{"formula": "Ag2BiGaS4 (silver bismuth gallium sulfide)", "sg": "I-4", "xc": "MACE-MPA-0 (machine-learned potential)", "remark": "doubtful: the cell is unstable against strain in DFT", "elastic constant C11 [GPa]": 52.00, "elastic constant C12 [GPa]": 40.47, "elastic constant C13 [GPa]": 40.62, "elastic constant C33 [GPa]": 51.48, "elastic constant C44 [GPa]": -5.69}
{"formula": "dhcp Pd", "sg": "P63/mmc", "case": "uniaxial ε_[11-20] = +1.6%, ε⊥ = 0", "xc": "DFT (r2SCAN)", "mean distance to the closest neighbouring atom [Å]": 2.765, "shortest bond length from Pd to its first coordination sphere [Å]": 2.765, "longest Pd–X distance (X = first-shell neighbor) [Å]": 2.800}
{"formula": "SrBa2SO6", "sg": "Fm-3m", "xc": "DFT (r2SCAN)", "total (electronic + ionic) dielectric constant": 15}
{"formula": "HgCd5S4Te2", "sg": "P3m1", "xc": "LAK", "remark": "doubtful: it includes the strain energy of another functional's geometry", "ΔHf [eV per atom]": -0.6}
{"formula": "intermetallic Zr2CoNi", "sg": "P21/m", "case": "-1% isotropic strain within the (001) plane", "xc": "DFT (r2SCAN)", "remark": "without LO-TO splitting", "maximum zone-center phonon frequency (no LO-TO splitting) [1/cm]": 223}
{"formula": "CaPdGa2Sn", "sg": "I4mm", "xc": "DFT-PBEsol", "V/N [A^3/atom]": 21}
{"formula": "NaAgAlF6 (sodium silver aluminum fluoride)", "sg": "C2", "xc": "r2SCAN+SOC", "ΔHf [eV per atom]": -2.8}
{"formula": "Sr2AgSi (strontium silver silicide)", "sg": "Amm2", "xc": "DFT (r2SCAN)", "computed Eg [eV]": 0.0}